Formula & System & Functional & Remark & Result \\
\hline
c-CH2CH2CH2CH2CH2 adsorbed on TiSi(210) with Si termination (cell axes b < c < a) & - & rev-vdW-DF2 & - & longest intra-adsorbate C-C bond length 1.55 angstrom \\
Al(N(CH3)2)2Cp adsorbed on Al-terminated Al3Ti(110) & - & rev-vdW-DF2 & - & longest intra-adsorbate C-C bond length 1.45 angstrom \\
Ir(acac)3 adsorbed on Ir(111) precovered with 3.7 NH per nm² & 1.61 nm² cell, acac: acetylacetonate & rev-vdW-DF2 & the search may have missed a lower arrangement of the layer & longest intra-adsorbate C-C bond length 1.51 angstrom; longest intra-adsorbate Ir-O bond length 2.03 angstrom; longest intra-adsorbate C-O bond length 1.29 angstrom \\
Sc(CH3NC(CH3)NCH2)Cp2 adsorbed on Al/Sc-terminated Al3Sc(111) & - & rev-vdW-DF2 & some starts fell apart, so it may be short-lived & longest intra-adsorbate C-C bond length 1.50 angstrom; length of the Sc–N bond in the adsorbed state 2.20 angstrom \\